With DFT-LDA, we obtain for platinum on the indium site (Pt$_\text{In}$) in thortveitite-type indium disilicate (1 of 6 replaced) (remark: doubtful: it includes the strain energy of another functional's geometry) an energy of substitution of 5.1 eV.
With r²SCAN+rVV10, we obtain for lead on the magnesium site (Pb$_\text{Mg}$) (4-fold site) in β′-Mg$_{9}$Si$_{5}$ (1 of 18 replaced) an energy of substitution of 1.6 eV.
Calculations on antimony on the hafnium site (Sb$_\text{Hf}$) (15-fold site) in Hf$_{5}$Si$_{3}$ (P6$_{3}$/mcm) (1 of 20 replaced) with GGA-PBEsol yield an energy of substitution of 2.7 eV.
With GGA-PBEsol, we obtain for boron on the phosphorus site (B$_\text{P}$) (site 2 of 2) in cadmium diphosphide (Pna2$_{1}$) (1 of 16 replaced) an energy of substitution of 1.9 eV.
Calculations on cobalt on the copper site (Co$_\text{Cu}$) in NiCu$_{2}$Sn$_{4}$ (R$\bar{3}$m) (1 of 8 replaced) with r²SCAN+rVV10 (remark: doubtful: it includes the strain energy of another functional's geometry) yield an energy of substitution of 0.0 eV.
With HSE, we obtain for bromine on the sulfur site (Br$_\text{S}$) (site 2 of 3) in BeZn$_{5}$S$_{3}$Se$_{3}$ (Cm) (1 of 9 replaced) an energy of substitution of 2.4 eV.
With r²SCAN, we obtain for lead on the indium site (Pb$_\text{In}$) in MgPd$_{3}$In$_{3}$ (R$\bar{3}$m) (1 of 12 replaced) an energy of substitution of 0.8 eV.
With OFR2, we obtain for tungsten on the silicon site (W$_\text{Si}$) in tantalum disilicide (P3$_{2}$12) (1 of 18 replaced) (remark: doubtful: it includes the strain energy of another functional's geometry) an energy of substitution of 2.4 eV.
With r²SCAN, we obtain for germanium on the bismuth site (Ge$_\text{Bi}$) in Ni$_{5}$GaBi (P4/mmm) (1 of 4 replaced) an energy of substitution of -0.5 eV.
Calculations on antimony on the tellurium site (Sb$_\text{Te}$) in CuZn$_{2}$GaTe$_{4}$ (I$\bar{4}$2m) (1 of 16 replaced) with HSE (remark: doubtful: it includes the strain energy of another functional's geometry) yield an energy of substitution of 1.6 eV.
With r²SCAN+SOC, we obtain for hafnium on the titanium site (Hf$_\text{Ti}$) (3-fold site) in Ti$_{4}$W$_{4}$C$_{5}$ (R3m) (1 of 8 replaced) an energy of substitution of 0.2 eV.
Calculations on niobium on the magnesium site (Nb$_\text{Mg}$) in wurtzite-derived Mg$_{2}$PN$_{3}$ (1 of 12 replaced) with r²SCAN+rVV10 yield an energy of substitution of 3.8 eV.